First-principles data

We ran LDA on monogermane (GeH₄) in Cmcm, no. 63 and found that its mean atomic volume is 7.5 Å3/atom.

We ran PBE on Cu₄AlVO₆ in F222, no. 22 and found that its magnetic moment per atom is 0.01 μB per atom.

We ran MACE-MPA-0+D3(BJ) (machine-learned potential) on InGaAl₂P₄ in P4̄m2, no. 115 and found that its elastic tensor component C44 is 53.76 GPa, its Poisson's ratio (Voigt–Reuss–Hill average) is 0.307, its empirically estimated Vickers hardness is 6.051 GPa, its polycrystalline longitudinal sound velocity is 6.415 km/s, its transverse wave speed cT in a polycrystalline solid is 3.388 km/s and its Debye temperature ΘD from the average sound velocity is 405.2 K.

We ran PBEsol on germanium(II) selenide (GeSe) in F4̄3m, no. 216 and found that its ρ is 4.173 g/cm³, its average nearest-neighbor distance is 2.696 angstrom, its a-axis lattice constant is 6.226 angstrom and its minimum pair distance r_min around Ge sites is 2.696 angstrom. Experimentally, GeSe (orthorhombic, Pnma) has a density of 5.6 g/cm³ (298 K).

When MgO in Fm-3m is calculated with r2SCAN, the hole effective mass mh* harmonically averaged over directions is 0.884 m₀.

We ran PET-MAD-S 1.6 (machine-learned potential) on VW₃Ge₂Si₆ in Cm, no. 8 and found that its K0 is 188 GPa.

When zincblende SiSn (ε_[111] = -1%, uniaxial) is calculated with PBE, the mean atomic volume is 27.8 Å3/atom.

When Sr2ZrSnO6 in Amm2 is calculated with PBEsol, the theoretical electronic band gap is 2.63 eV.

When Ga7AlP3As5 in Cm (-3% uniaxial strain along [001]) is calculated with GFN1-xTB (tight binding), the mean atomic volume is 22.8 Å3/atom.

When Ca3VO4 in Pm-3m is calculated with LDA+U, the effective mass of electrons is 0.92 m₀.

When HfTi2Ta3N6 in Pmm2 is calculated with MACE-MPA-0 (machine-learned potential), the formation enthalpy is -1.39 eV per atom.

We ran PBE on GaAlN2 in Pmn21 (+2.4% uniaxial strain along [100]) and found that its theoretical min. direct gap is 2.715 eV.

We ran r2SCAN on CdZn3S2Se2 in R3m and found that its static relative permittivity is 9.3.

We ran PBEsol on magnesium germanium nitride (MgGeN₂) in P3m1, no. 156 ((0001)-plane biaxial strain: -0.75%) (remark: doubtful) and found that its smallest first-neighbour distance of nitrogen is 1.772 angstrom.

We ran r2SCAN on RbZnCO₃F in P6̄m2, no. 187 (remark: doubtful) and found that its hole effective mass mh* harmonically averaged over directions is 2.405 m₀.

We ran PBE on MnAu₂ in I4/mmm, no. 139 ((001)-plane biaxial strain: -1.5%) and found that its density of states within about 0.2 eV of the Fermi energy is 0.288 states/eV per atom, its average vF is 8.790 10⁵ m/s, its spin polarisation in the vicinity of the Fermi level is 3.06 % and its largest atomic spin magnetic moment is 4.282 μ_B. As measured, unstrained MnAu2 (tetragonal, I4/mmm) has an ordered moment of 3.04 μB (for Mn, 290 K).